According to SCAN, a Cs$_{3}$Cl$_{2}$Br(11$\bar{2}$0) slab in P$\bar{3}$m1 (12.4 Å film) (remark: doubtful: it includes the strain energy of another functional's geometry) has a surface formation energy of 0.2 J m-2.
At the LDA level, a RhCo(100) slab in I4$_{1}$/amd (3.6 Å film) (remark: doubtful: it includes the strain energy of another functional's geometry) shows a surface formation energy of 3.2 J m-2.
At the rev-vdW-DF2 level, a BaCu(11$\bar{2}$0) slab in R$\bar{3}$m (4.4 Å film) (remark: doubtful: it includes the strain energy of another functional's geometry) shows a surface formation energy of 0.6 J m-2.
At the HSE12+SOC level, the (110) surface of ZrW2MoN2 in P4mm (4.3 Å film) (remark: doubtful: it includes the strain energy of another functional's geometry) shows a surface formation energy of 2.0 J m-2.
At the PBEsol+D3 level, a BaCaZnIn(110) slab in F$\bar{4}$3m (13.9 Å film) (remark: doubtful: it includes the strain energy of another functional's geometry) shows a surface formation energy of 0.7 J m-2.
At the PBEsol level, the (110) surface of NbPd in P4/mmm (7.9 Å film) shows a surface formation energy of 2.5 J m-2.
At the r2SCAN level, a TiV$_{5}$W$_{6}$(001) slab in Immm (19.5 Å film) shows a surface formation energy of 3.1 J m-2.
According to optB88-vdW, a Ti$_{3}$RuPd$_{4}$(110) slab in P4/mmm (11.2 Å film) (remark: doubtful: it includes the strain energy of another functional's geometry) has a surface formation energy of 1.9 J m-2.
At the r2SCAN level, a Cu$_{2}$InSe$_{2}$S(010) slab in Cc (5.9 Å film) shows a surface formation energy of 0.5 J m-2.
According to PBEsol, the (001) surface of La2PdIn2 in C2/m (11.3 Å film) has a surface formation energy of 0.8 J m-2.
At the r2SCAN level, a Ti$_{2}$GeN(11$\bar{2}$0) slab in R$\bar{3}$m (9.0 Å film) shows a surface formation energy of 1.8 J m-2.
At the optB88-vdW level, a Rh$_{2}$Zn$_{4}$GeSi(11$\bar{2}$0) slab in P$\bar{6}$m2 (6.1 Å film) (remark: doubtful: it includes the strain energy of another functional's geometry) shows a surface formation energy of 1.2 J m-2.
At the AM05 level, a BaTa$_{2}$O$_{6}$(11$\bar{2}$0) slab in P$\bar{3}$1m (10.7 Å film) (remark: doubtful: it includes the strain energy of another functional's geometry) shows a surface formation energy of 0.8 J m-2.
According to HSE06, a Cd$_{2}$ZnS$_{2}$Te(100) slab in Imm2 (4.1 Å film) has a surface formation energy of 0.2 J m-2.
At the PBEsol level, a MgCd$_{3}$S$_{3}$Se(11$\bar{2}$0) slab in P3m1 (10.4 Å film) shows a surface formation energy of 0.4 J m-2.
According to mBEEF, the (11-20) surface of Li4ZnN2 in R-3m (5.4 Å film) (remark: doubtful: it includes the strain energy of another functional's geometry) has a surface formation energy of 0.9 J m-2.
According to HSE06, the (001) surface of HfTiGe in I4/mmm (14.7 Å film) (remark: doubtful: it includes the strain energy of another functional's geometry) has a surface formation energy of 1.9 J m-2.
According to HSE06, the (010) surface of Sc7Co2Se2 in Imm2 (13.8 Å film) (remark: doubtful: it includes the strain energy of another functional's geometry) has a surface formation energy of 1.8 J m-2.
According to LDA, a Mn$_{3}$Ni(0001) slab in P6$_{3}$/mmc (7.8 Å film) (remark: doubtful: it includes the strain energy of another functional's geometry) has a surface formation energy of 3.2 J m-2.
At the HSE06 level, a La$_{6}$RhSn$_{2}$(10$\bar{1}$0) slab in P$\bar{6}$2m (22.0 Å film) (remark: doubtful: it includes the strain energy of another functional's geometry) shows a surface formation energy of 0.8 J m-2.
According to MACE-MPA-0 (machine-learned potential), the (100) facet of BrCl₅PtTl₂ in I4mm, #107 (6.9 Å slab) has a surface formation energy of 0.1 J m-2.
According to HSE06, the (100) surface of Nb6VPt in I4/mmm (11.4 Å film) (remark: doubtful: it includes the strain energy of another functional's geometry) has a surface formation energy of 2.4 J m-2.
At the SevenNet-0 (machine-learned potential) level, a Sr$_{2}$Pb(001) slab in Pnma (20.2 Å film) shows a surface formation energy of 0.4 J m-2.
According to SevenNet-l3i5 (machine-learned potential), the (100) surface of Zr2AgAl2 in P4/mbm (13.2 Å film) has a surface formation energy of 1.4 J m-2.